Computed values

hexagonal Ti₇Nb₃Ga₃Sb₃ (titanium niobium gallium antimonide) (space group P-62m, no. 189) by DFT-r2SCAN -> lattice constant a 7.843 Å, lattice constant c 5.284 Å
monoclinic Ti₅CrN₆ (titanium chromium nitride) (space group C2/m, no. 12), Hf_Ti defect (site 3 of 3), 1 out of 15 by DFT-HSE06 (remark: not the ground state; doubtful: it includes the strain energy of another functional's geometry) -> substitution energy 0.38 eV
orthorhombic Zr₃ZnN (zirconium zinc nitride) (space group Cmcm, no. 63), (110) face, 9.5 Å thick film by DFT-HSE06 (remark: doubtful: it includes the strain energy of another functional's geometry) -> surface energy 2.16 J/m²
K2NaIrCl6 (space group I4/m), F substituting for Cl (2-fold site), 1 in 18 by DFT-r2SCAN -> substitution energy -1.31 eV
monoclinic MoV₃Se₈ (molybdenum vanadium selenide) (space group Pm, no. 6) by DFT-HSE06 -> density of states within about 0.4 eV of the Fermi level 0.106 states/eV per atom, spin polarisation near the Fermi level -4.97 %, largest spin moment on one atom 1.282 μB
orthorhombic SrLuCuSe₃ (strontium lutetium copper selenide) (space group Cmcm, no. 63), Te_Se defect (5-fold site), 1 out of 18 by DFT-r2SCAN -> substitution energy 0.88 eV
monoclinic HfTiPt₂Se₈ (hafnium titanium platinum selenide) (space group P2/m, no. 10) by MS-B86bl -> density of states within about 0.4 eV of the Fermi level 0.201 states/eV per atom
rhombohedral intermetallic Co₄ZnGa₃ (space group R-3m, no. 166), (11-20) face, 4.0 Å thick film by DFT-PBEsol -> mean distance to the nearest neighbour 2.423 Å, distance between the film's outermost nuclei 2.808 Å, shortest distance between two atoms 2.357 Å